DFT results

hydrogen-terminated Si(001)-2×1 surface with an in-plane strain of −3.0%, neutral N atom on Si's site, periodic cell with a 2.22 nm² cross section | r2SCAN+rVV10 (remark: includes a rearrangement of the surface) | Hirshfeld charge of the N atom (in the top atomic layer) -0.22 e | Hirshfeld charge of the N atom (in the third atomic layer (between the dimer rows)) -0.32 e | Hirshfeld charge of the N atom (in the third atomic layer (under a dimer row)) -0.32 e | Hirshfeld charge of the N atom (in the fourth atomic layer (between the dimer rows)) -0.31 e | Hirshfeld charge of the N atom (in the fourth atomic layer (under a dimer row)) -0.24 e | Hirshfeld charge of the N atom (in the sixth atomic layer) -0.31 e